Computed values

When orthorhombic CdIr4Mg2Si [Fmm2] is calculated with r2SCAN-L, the density of states within about 0.4 eV of the Fermi level is 0.386 states/eV per atom.

When zirconium at the titanium position (next to 4 Co, 4 Mo and 6 Ti) in tetragonal Co3MoTi4 [P4/mmm] (site fraction 1/16) is calculated with HSE, the density of states within about 0.4 eV of the Fermi level is 0.638 states/eV per atom.

We ran r2SCAN+rVV10+SOC on tellurium at the selenium position (6-fold site) in monoclinic O2Se3Y4 [C2/m] (site fraction 1/9) and found that its density of states within about 0.4 eV of the Fermi level is 0.322 states/eV per atom.

When NiPdSi2 [P4mm] is calculated with r²SCAN, the density of states within about 0.4 eV of the Fermi level is 0.278 states/eV per atom and the energy of mixing from NiSi and PdSi in the Pmmn structure is 50.59 meV/atom.

When neutral interstitial molybdenum in orthorhombic Mo2Se8TiW [Pmm2] (24 atoms/cell) is calculated with HSE (remark: doubtful: the average over energy may be far from the value at the Fermi level itself, and can even change the other way), the density of states within about 0.4 eV of the Fermi level is 0.037 states/eV per atom.

We ran AM05 on Ga substituting for Al (site 1 of 2) in YNi2Al3 [P6/mmm] (1 in 18) and found that its density of states within about 0.4 eV of the Fermi level is 0.468 states/eV per atom.

We ran GGA-PBEsol on ScZr5N6 [C2/m] and found that its density of states within about 0.4 eV of the Fermi level is 0.303 states/eV per atom.

When InGa2Sb3 [C2] is calculated with r²SCAN, the density of states within about 0.4 eV of the Fermi level is 0.351 states/eV per atom.

We ran r2SCAN+D3(BJ)+SOC on monoclinic Ge2Mo2Si8W3 [C2/m] and found that its density of states within about 0.4 eV of the Fermi level is 0.109 states/eV per atom.

We ran r²SCAN on orthorhombic Co2Cu5Ni [Pmm2] and found that its density of states within about 0.4 eV of the Fermi level is 0.618 states/eV per atom, its spin polarisation near the Fermi level is -35.54 % and its largest spin moment on one atom is 1.919 μB.

We ran HISS on a neutral copper monovacancy in hexagonal Au7Cu2 [P-62m] (27 atoms/cell) (remark: doubtful) and found that its density of states within about 0.4 eV of the Fermi level is 0.249 states/eV per atom.

When platinum at the tin position in A15 SnV3 [Pm-3n] (site fraction 1/8) is calculated with SOGGA, the density of states within about 0.4 eV of the Fermi level is 1.283 states/eV per atom.

When substitutional antimony in face-centered cubic Co (site fraction 1/27) is calculated with GGA-PBEsol, the density of states within about 0.4 eV of the Fermi level is 1.121 states/eV per atom, the spin polarisation near the Fermi level is -58.14 %, the net spin moment of the cell is 40.1 μB and the largest spin moment on one atom is 1.689 μB.

We ran GGA-PBEsol on monoclinic AlZn7 [C2/m] and found that its density of states within about 0.4 eV of the Fermi level is 0.326 states/eV per atom.

We ran LDA on a neutral Te-on-Au antisite in AuSn3Te4 [R3m] (32-atom cell) and found that its density of states within about 0.4 eV of the Fermi level is 0.316 states/eV per atom.

We ran HSE on mercury at the zinc position in NTi2Zn MAX phase (25% Hg doping) and found that its density of states within about 0.4 eV of the Fermi level is 0.335 states/eV per atom.